Crystal & Symmetry & System & Method & Remark & Result \\
\hline
amorphous In-Ga-Zn oxide (In:Ga:Zn = 2:1:1) & - & Zn atom (bonded to 5 O; 2.62 Å from the defect) at an O vacancy with one H 3.7 Å away (charge -1; as H on metal; the missing O was bonded to 1 In, 1 Ga and 1 Zn; the metals nearest to the vacant site are In at 2.2 Å, In at 2.6 Å, Ga at 3.3 Å, Zn at 3.6 Å and Ga at 3.8 Å) & HSE06 on r2SCAN geometries & such values missed their lab check; a learned potential made the glass; it may ionize in a larger cell; metals trap two of the electrons, and in HSE06 such forms are almost never as stable as charge +1; includes a lasting rearrangement of the glass & ⁶⁷Zn quadrupole coupling constant (C_Q) 22.3 MHz \\
an extra Cl atom in amorphous W36Si14N50 & - & mean over cells, no tunneling & RPBE + harmonic transition-state theory on rescaled r2SCAN geometries and vibrations & not checked against measurements; a cell of the glass isn't fully settled; the settled glass's own saddles weren't calculated, which makes the barrier unsure; mostly host atoms move at a saddle, so the prefactor is poor; leaves out a cell with no converged saddle; for H in metallic glasses such barriers are mostly above the measured ones; a learned potential made the glass; may be off by several orders of magnitude & decadic logarithm of the 25 °C diffusion constant in m²/s -73.0; decadic logarithm of the 100 °C diffusion constant in m²/s -59.8; decadic logarithm of the 400 °C diffusion constant in m²/s -36.3 \\
tetragonal perovskite PbTiO3 & - & platinum-on-titanium substitution (Pt_Ti), using elemental reference phases for the atomic chemical potentials & rev-vdW-DF2 with HSE06 band edges & not checked against measurements & defect formation energy at mid-gap 8.83 eV; ground-state defect charge for E_F − E_V = E_g/2 0.00 e \\
migration of the O atom deeper into Rh at its (111) surface & - & O coverage 14.2 nm⁻² (8 per cell), least strongly bound atom, lowest-energy subsurface site at depth ≤ 2.15 Å → lowest-energy site at depth 2.15–4.3 Å, others stay on the surface & rev-vdW-DF2 & not checked against measurements & overall activation barrier E_a (not ZPE-corrected) 1.74 eV; ΔZPE‡ -0.04 eV; ν_0(300 °C) 1e+13 s⁻¹ \\
shorted thin-film capacitor of wurtzite-structured ZnO(0001) with N-terminated ZrN(111) as top and bottom electrodes & - & monodomain film of 8 cation layers, rocksalt ZrN electrodes strained to the film lattice, sharp interfaces, layer index increasing along P & r2SCAN+rVV10 & not checked against measurements & DOS at the Fermi level in cation layer 1 0.29 per eV per cation; DOS at the Fermi level in cation layer 2 0.066 per eV per cation; DOS at the Fermi level in cation layer 3 0.0082 per eV per cation; DOS at the Fermi level in cation layer 4 0.00078 per eV per cation; DOS at the Fermi level in cation layer 5 0.00011 per eV per cation; DOS at the Fermi level in cation layer 6 0.00012 per eV per cation \\
rhombohedral LaAlO3 & R-3c & copper-on-aluminum substitution (Cu_Al), defect charge of +2 & r²SCAN & the ground state's spin is unsure & O Bader charge averaged over 6 atoms located 1.9 Å from the center of the defect -1.25 e; La Bader charge averaged over 8 atoms located 3.3 Å from the center of the defect 2.17 e; q_Bader(Al) for one atom 3.8 Å from the defect center 2.52 e; q_Bader(Al) for one atom 3.9 Å from the defect center 2.52 e; O Bader charge averaged over 2 atoms located 4.3 Å from the center of the defect -1.52 e \\
amorphous Ga-Zn oxide (Ga:Zn = 2:1) & - & Zn atom (neighbours O at 1.94, 1.94, 1.99 and 2.03 Å; nearest metal Ga at 2.93 Å), defect-free, quenched sample 3 & HSE06 ΔSCF on r2SCAN geometries & not checked against measurements; a learned potential made the glass & zinc 2p core-level binding energy minus its mean value in the film without defects -0.30 eV \\
monoclinic ZrO2 & P21/c & chlorine–gallium defect pair (Cl_O–Ga_Zr), charge +1, spin 1/2, on the O site with 3 Zr at a mean 2.09 Å, about C1 symmetry, nucleus: Ga with 4 O at 1.89 to 2.07 Å and 1 Cl at 2.34 Å, part of the defect, 2.57 Å from the atom with the most spin & PBEsol on HSE06 geometries & this charge is never the stable one & C_Q(⁶⁹Ga) -14.9 MHz; spin-up minus spin-down electron count in the atom's Voronoi cell 0.001 electrons \\
hydroxylated (-111)-oriented monoclinic HfO2 surface with 2.3 × 10¹⁴ terminal and 2.3 × 10¹⁴ bridging OH per cm² & - & band of the bend of OH bonded to two Hf (the higher in wavenumber of 2 such; 2 modes per cell) at the reacting site after the step O-H* + MoOCl4 → O-MoOCl3* + HCl, in-plane cell area of 1.3 nm² & GGA-PBEsol & not checked against measurements; other bonds also changed, which the equation doesn't show; the product may have lower forms & integrated IR absorption intensity per cell, polarised along the surface normal 8.4 km/mol \\
ordered GeSe0.25S0.75 & P-1 & ruthenium-on-germanium substitution (Ru_Ge), ordered alloy, Wyckoff position 2i, coordinated by 3 S at an average distance of 2.44 Å & DD-RSH-CAM & - & most positive stable charge 0.00 e \\
Si on the Hf sublattice at the 180° domain boundary on (100) in polar orthorhombic HfO2 (Pca2_1, No. 29) & - & tetragonal distortion reversed and polar layers not offset, charge 0, defect at fractional (0, 0, 0) of the non-polar parent cell, one defect per 51 Å² of wall, wall migrating with O moving across the cation plane & r2SCAN+rVV10 & not checked against measurements & pristine-wall migration barrier for the same area of wall 0.097 eV \\
amorphous oxide with a metal composition of In:Ga:Zn = 2:3:1 & - & 11 non-hydroxyl O atoms (those within 4 Å of the defect) at interstitial H (charge -1; as a hydroxyl; nearest metals Ga at 2.5 Å, In at 2.7 Å, Ga at 2.9 Å, In at 2.9 Å and Ga at 3.1 Å) & r²SCAN & not checked against measurements; a learned potential made the glass; metals trap two of the electrons, and in HSE06 such forms are almost never as stable as charge +1; without the cell's charged background, about 0.2 eV higher per unit of positive charge & average initial-state O 1s BE shift vs. the same atoms in the defect-free cell -0.07 eV \\
rutile SnO2 & P42/mnm & indium–nitrogen defect pair (In_Sn–N_O), charge +3, spin 1/2, about C1 symmetry, nucleus: Sn with 6 O at 2.02 to 2.35 Å, 3.38 Å from the atom with the most spin & HSE & the isotropic part lacks core polarization & a_iso(¹¹⁹Sn) -36.2 MHz; ¹¹⁹Sn dipolar hyperfine coupling T (A∥ = a_iso + 2T) -2.58 MHz \\
pristine Cu(111) & - & one impact of a neutral 25 eV Kr atom, incidence along the surface normal, impact parameters of 0.71 Å and 1.90 Å with respect to two first-layer Cu atoms, surface temperature 0 K, depth counted downward from the top host atom & r2SCAN molecular dynamics & one trajectory, not a mean & potential energy gain after 397.5 fs 7.81 eV \\
aqueous cleavage of the Si-Si bond of SiF-Si at a corner of a ten-atom cage cut from silicon and capped with H, as on a (111) face (a cluster model of silicon) by water (helped by NH3) & - & explicit solvation by 3 further H2O, 1 mol dm⁻³ etchant, by an associative mechanism & ωB97M-V/SMD//B3LYP-D4 & this method missed its lab check & gas-phase electronic contribution to ΔG‡ at 25 °C 6.6 kJ mol⁻¹; continuum solvation contribution to the Gibbs energy of activation at 25 °C -6.6 kJ mol⁻¹; ZPE part of the Gibbs barrier (25 °C) -5.6 kJ mol⁻¹; thermal enthalpy correction to ΔG‡ (excluding ZPE) at 25 °C 1.0 kJ mol⁻¹; −TΔS‡ at 25 °C 54.5 kJ mol⁻¹ \\
Ru1 Si1 & Pm-3m & vacancy-mediated aluminum diffusion, substitutional on the Ru site, paired with V_Ru & r²SCAN & - & QTAIM (Bader) net atomic charge of Al at the saddle point 2.07 e; local magnetic moment on Al in the transition state 0 Bohr magnetons; defect relaxation volume in the saddle-point configuration 7.1 Å³; nearest aluminum-silicon distance at the transition state 2.59 Å; nearest aluminum-ruthenium distance at the transition state 2.78 Å \\
OH-terminated 4H-SiC(0001) (one OH per surface Si atom) & - & band of the O-H stretch of hydrogen-bonded OH bonded to Si (the 2nd highest in wavenumber of 3 such; one mode per cell) at the reacting site after the step O-H* + Hf(NMe2)4 → O-Hf(NMe2)3* + HNMe2, in-plane cell area of 1.0 nm² & rev-vdW-DF2 & not checked against measurements; an idealized termination; the product may have lower forms & integrated IR absorption intensity per cell, polarised along the surface normal 190 km/mol \\
monoclinic Hf0.5Zr0.5O2 (P21/c) alloyed with La and W at 6.25% and 3.12% of the metal sites, respectively & - & 0 GPa, Zr15Hf14La2WO64 quasirandom supercell, single configuration & r2SCAN+rVV10 & not checked against measurements & bulk modulus (Voigt–Reuss–Hill average) 150 GPa; G_H 86 GPa \\
Pt diffusion along the coincidence interface of Cu(111) with Si-terminated 3C-SiC(111) & - & matched at 13:9 surface cells, rotated by 13.9°, SiC strained by -1.4% and -1.4% & RPBE & the same calculation in r2SCAN missed its lab check; an idealized interface & segregation energy referenced to the solute's lowest-energy site in bulk Cu (negative values favor segregation) -0.49 eV \\
β-Ga2O3 & C2/m & Al on Ga's site next to Li on Ga's site, charge +1, spin 3/2, on the Ga site with 4 O at a mean 1.84 Å and the Ga site with 6 O at a mean 2.00 Å, about C1 symmetry, nucleus: O with 1 Al at 1.94 Å, 1 Li at 1.94 Å and 1 Ga at 2.05 Å, with the most spin & PBEsol on HSE06 geometries & the ground state is unsure & ¹⁷O Fermi contact term -8.87 MHz; A_dip(¹⁷O) (A∥ = A_iso + 2A_dip) -33.4 MHz; C_Q(¹⁷O) -10.2 MHz; spin-up minus spin-down electron count in the atom's Voronoi cell 0.722 electrons \\
Al2 Pt1 & Fm-3m & vacancy-mediated scandium diffusion, Al sublattice, paired with V_Al, rich limits at the elemental references or the onset of spontaneous vacancy formation, other compounds not considered & optB86b-vdW on r2SCAN geometries & the same calculation in r2SCAN missed its lab check; diffusion in real samples may be far faster & diffusion activation energy at the equilibrium vacancy concentration under Pt-rich conditions 1.76 eV; diffusion activation energy at the equilibrium vacancy concentration under Al-rich conditions 3.09 eV \\
bare a-Al2O3 & - & C atom (bonded to 3 H and N; one of 2 alike) of intact adsorbed HNMe2, surface coverage 0.90 nm⁻² & r2SCAN+rVV10 & one small patch, and a learned potential made the glass & C-H bond distance 1.09 Å; C-N bond distance 1.48 Å; vertical distance above the highest heavy atom of the adsorbate-free surface 1.7 Å \\
MgZnO2 in space group Pmc2₁ doped to 2.6×10²¹ cm⁻³ with Si on the Mg sublattice (12.5% of sites) & - & ordered alloy, periodically repeated neutral dopants, lattice constants fixed at the undoped r2SCAN values, no SOC & LAK on r2SCAN geometries & the same calculation in HSE06 missed its lab check & increase in the optical gap ΔE_g,opt (undoped host, rigid bands, equal electron density) 2.204 eV; rigid-band conductivity effective mass of the pure host at the same free-electron density 0.742 m_e; ħω_p (unscreened, undoped host in the RBA, equal electron density) 3.14 eV \\
t-Te & - & interstitial tungsten (W_i), using elemental reference phases for the atomic chemical potentials & HSE & an unsure finite-size correction; a lower state may be missing; a hybrid suits this metal reservoir poorly; not checked against measurements & ground-state defect charge for E_F − E_V = E_g/2 1 e \\